formula & symmetry & method & hole Fröhlich coupling constant & electron polaron coupling constant α \\
\hline
chalcopyrite AgAlSe₂ & - & r2SCAN & 0.90 & 0.40 \\
GaAl3N4 & Pmn21 & r2SCAN & 1.4 & 0.66 \\
Pd₃P₂S₈ & P-3m1 & r2SCAN & 0.40 & 0.32 \\
perovskite LaRhO₃ & - & r2SCAN & 1.4 & 1.8 \\
SrB₂Se₆ & Cmc2₁ & r2SCAN & 2.8 & 1.9 \\
Ba2(BO3)I & P-3m1 & r2SCAN & 6.8 & 2.8 \\
Ag₂CdSnSe₂S₂ & C2 & r2SCAN & 0.67 & 0.25 \\
Ba4Te2SeS & P2/m & r2SCAN & 2.4 & 1.9 \\
BaAg2SnS4 & I222 & r2SCAN & 1.5 & 1.3 \\
Al₅P₃Se₃ & Pmm2 & r2SCAN & 0.93 & 0.50 \\
In₃AlSb₄ & I-42m & r2SCAN & 0.12 & 0.045 \\
ordered inverse spinel Zn₂SnO₄ & P4₁22 & r2SCAN & 4.0 & 1.1 \\
Li₄Ta₃NbO₁₂ & R3 & r2SCAN & 4.8 & 3.4 \\
β-NaFeO2-type ZnGeN₂ & - & r2SCAN & 1.3 & 0.46 \\
B1 CaO & - & r2SCAN & 3.5 & 2.3 \\
Ag2GaAlSe4 & I-4 & r2SCAN & 0.68 & 0.33 \\
BaErCuSe₃ & Cmcm & r2SCAN & 1.6 & 1.5 \\
CaMg₂As₂ & P-3m1 & r2SCAN & 0.78 & 0.90 \\
chalcopyrite AgAlS₂ & I-42d & r2SCAN & 1.3 & 0.54 \\
Mg2SnGeP4 & I-4 & r2SCAN & 0.34 & 0.33 \\
wurtz-stannite Ag₂CdSiS₄ & - & r2SCAN & 1.3 & 0.62 \\
rock-salt SrO & - & r2SCAN & 4.3 & 2.5 \\
AgZn₂AlTe₄ & I-42m & r2SCAN & 0.44 & 0.24 \\
2H-MoS₂ & P6₃/mmc & r2SCAN & 0.0086 & 0.0098 \\
orthorhombic-I HfO2 & Pbca & r2SCAN & 4.2 & 2.5 \\
trigonal YOF & - & r2SCAN & 6.7 & 4.6 \\
wurtzite-derived Zn₃MoN₄ & - & r2SCAN & 1.3 & 1.3 \\
orthorhombic CaZrO₃ & Pnma & r2SCAN & 3.7 & 2.8 \\
Ba2Zn2AsPO & Cm & r2SCAN & 1.4 & 1.1 \\
beta-Ga₂Se₃ & Cc & r2SCAN & 0.93 & 0.49 \\
chalcopyrite AgAlTe₂ & - & r2SCAN & 0.36 & 0.21 \\
delafossite AgAlO₂ & R-3m & r2SCAN & 1.8 & 1.0 \\